DFT results

The Vac_{Al} defect in gallium aluminum antimonide Ga4AlSb5 in R3m was studied in r²SCAN+rVV10 with HSE06 band edges, where its transition level above valence band (-2/-3) equals 0.56 eV and its transition level below conduction band (-2/-3) equals 0.41 eV.